Simulation summary

Crystal & Space group & Case & Method & Remark & Result \\
\hline
alpha-Al$_2$O$_3$ & R$\bar{3}$c, rhombohedral & oxygen monovacancy neighboring a substitutional nitrogen impurity at the oxygen site (V$_{O}$–N$_{O}$), charge +2, spin 1/2, about C1 symmetry, nucleus: N with 4 Al at 1.86 to 2.21 Å, part of the defect and with the most spin & r2SCAN on HSE06 geometries & in a test radical the isotropic part was over 25% off the all-electron value & isotropic part of the nitrogen-14 hyperfine tensor 46.6 MHz; axial part b of the ¹⁴N hyperfine interaction (A∥ = a$_{iso}$ + 2b) 38.5 MHz \\
gas-phase ligand exchange Si(CH3)3(N(CH3)2) + SiH3N(CH3)2 → Si(CH3)2(N(CH3)2)2 + SiH3CH3 & - & - & PBE0-D3(BJ)//ωB97X-D3(BJ) & not checked against measurements & enthalpy of the singlet transition state relative to the separated reactants at 298 K 200.7 kJ mol⁻¹ \\
a-Ga-Zn-O (cation ratio Ga:Zn = 2:1) & - & Ga atom (neighbours O at 1.86, 1.87, 1.87 and 1.89 Å; H at 1.95 Å; nearest metal Ga at 2.72 Å; 1.95 Å from the defect) at an O vacancy holding two H (charge +1; as two H on metals; the missing O was bonded to 2 Ga and 2 Zn; nearest metals Ga at 2.2 Å, Zn at 2.4 Å, Ga at 2.4 Å, Zn at 2.6 Å and Ga at 3.6 Å) & HSE06 on r2SCAN geometries & a learned potential made the glass; this form is never the stable one in HSE06 & spin-up minus spin-down s-electron count in the atomic PAW sphere -0.010 electrons; p-electron spin moment of the atom within its PAW sphere -0.006 electrons; d spin density integrated over the atom's PAW sphere 0.015 electrons \\
2H-WSe$_2$ & P6$_3$/mmc, hexagonal & substitutional niobium impurity at the tungsten site (Nb$_{W}$) & r2SCAN+rVV10 & - & Bader charge of the Nb atom in charge state -1 1.47 e \\
Si0.5Ge0.5(100)-(2×1), with one Cl on each dimer atom versus amorphous SiO2 with 4.1 OH per nm² & - & initial uptake of Ge2H6 with no inhibitor, precursor gas at 10 Pa & transition-state theory on rev-vdW-DF2//r2SCAN+rVV10 (no better than guessing on published processes) & this method missed its lab check on sticking probabilities; first steps on ideal surfaces, not a film's selectivity; one patch of a glass that a learned potential made; the limits are for a further step that takes 1 s or no time; the slab has a lower form; this approach missed its lab check on selectivity; uptake on Cl-terminated SiGe may be too low & common logarithm of the uptake rate on Cl-terminated SiGe normalized to that on SiO$_2$ (lower limit, 400 °C) -6.3; common logarithm of the uptake rate on Cl-terminated SiGe normalized to that on SiO$_2$ (lower limit, 500 °C) -7.2; common logarithm of the uptake rate on Cl-terminated SiGe normalized to that on SiO$_2$ (lower limit, 600 °C) -7.9; upper bound on log₁₀[r$_{uptake}$(Cl-terminated SiGe)/r$_{uptake}$(SiO$_2$)] at T = 400 °C 0.6; upper bound on log₁₀[r$_{uptake}$(Cl-terminated SiGe)/r$_{uptake}$(SiO$_2$)] at T = 500 °C 0.5; upper bound on log₁₀[r$_{uptake}$(Cl-terminated SiGe)/r$_{uptake}$(SiO$_2$)] at T = 600 °C 0.5 \\
amorphous HfO$_2$ with 6.7 OH/nm² & - & reaction O-H* + MoO2Cl2 → O-MoO2Cl* + HCl, 1.19 nm² periodic slab, gas held at 10 Pa & transition-state theory on r2SCAN+rVV10 & not checked against measurements; one patch of a glass that a learned potential made; with estimated vibrations & Arrhenius activation energy for product desorption into the gas phase at 250 °C 0.28 eV; log10(ν$_{des}$ / s⁻¹) of the gaseous product at 250 °C 15.8; lg(k$_{des}$/s⁻¹) for gaseous product desorption, T = 250 °C 13.0 \\
α-cristobalite SiO$_2$ (101) with silanol number α$_{OH}$ = 4.9 nm⁻² (single silanols) & - & Si atom (in C2H7Si; bonded to H and 2 C, and to O of the surface) of the adsorbed product of the step O-SiMe2(NMe2)* → O-SiHMe2* + MeN=CH2 (earlier: SiMe2(NMe2)2 binds at O-H and loses NMe2 as HNMe2), areal coverage of 0.61 per square nanometer & r2SCAN+rVV10 & the product may have lower forms & bond length d(Si-H) 1.49 Å; shortest Si-C bond distance 1.85 Å; maximum Si–C bond length 1.87 Å; distance from adsorbate Si to the bonded surface O atom 1.64 Å; height relative to the topmost heavy atom of the surface before adsorption 1.6 Å \\
single Fe atom on suspended single-layer 1T-PtS$_2$ with one V_S in the top face & - & - & r2SCAN+rVV10 & not checked against measurements; assumes that the spin changes freely & through-layer migration barrier for an atom landing on the upper face, relative to its landing site 1.79 eV; through-layer migration barrier for an atom landing on the lower face, relative to its landing site 1.16 eV \\
NiAl & Pm-3m & Pt on Al's site at the antiphase boundary on (112), with a shift of 1/2[11-1] & DFT-r2SCAN & - & Q$_{Bader}$(Pt), site nearest the fault plane -2.06 e; shortest interatomic distance from Pt at the site adjacent to the fault plane (closest site) 2.479 Å; Q$_{Bader}$(Pt), far from the fault -1.48 e; distance between Pt and its closest neighboring atom, far from the fault 2.599 Å; relaxation volume at a bulk-like site far from the fault plane 2.8 Å^3 \\
the aqueous cleavage of the Si-O bond of Si(OSi(OH)3)2F-OSi(OH)3 (a cluster model of SiO2) by OH⁻ & - & 3 further explicit waters, etchant at 1 mol/L, associative path & PBE0-D3(BJ)/SMD//B3LYP-D4 & this method missed its lab check & reactant-complex free energy at 25 °C, referenced to the free reactants -57.8 kJ mol⁻¹; ΔG$_{TS1}$ referenced to the separate reactants (Si–O bond making and H transfer, T = 25 °C) 4.3 kJ mol⁻¹; Gibbs free energy change for forming the intermediate adduct from the separated reactants at 25 °C -32.2 kJ mol⁻¹; ΔG(isolated reactants → transition state 2) for cleavage of the Si–O bond at 25 °C -7.0 kJ mol⁻¹; ΔG of the product complex vs. separated reactants (25 °C) -49.8 kJ mol⁻¹ \\
O(2×1)/Mo(110) with threefold-hollow adsorption at θ_O = 0.5 & - & O atom (in Cl3MoO; bonded to Mo) of reacted MoOCl4 (split into Cl3MoO (on Mo and O) and Cl (on Mo)), areal coverage of 0.89 per square nanometer & RPBE ΔSCF on r2SCAN+rVV10 geometries & its lab check passed, but had no case like this; other products may be lower & O 1s BE (vs. E$_F$, one-point calibration to experiment) 530.50 eV \\
gas-phase dissociative ionization e⁻ + TaEtCl3 → TaCl3 + C2H5⁺ + 2 e⁻ & - & - & PBE0-D3(BJ)//ωB97X-D3(BJ) & not checked against measurements; a ground state's spin is unsure & thermochemical onset at 0 K 10.89 eV \\